First-principles data

| compound | symmetry | theory | result |
|---|---|---|---|
| Au3 Ti2 | No. 129 | vdW-DF2 | formation energy -0.35 eV/atom |
| TaZrC | P31m | GGA-PBEsol | C33 345.6 GPa; C44 94.24 GPa; ν_H 0.301; aggregate compressional wave velocity V_P 5.729 km/s; aggregate shear-wave velocity V_S 3.058 km/s; elastic-constant Debye temperature T_D 413.1 K |